DFT results

We ran DFT-PBEsol on InCd2AgS4 (I-42m) (P = 3 GPa) and found that its computed band gap is 0.65 eV.
We ran optB86b-vdW on Zn2SrCs2S4 (C2/m) and found that its computed band gap is 2.26 eV.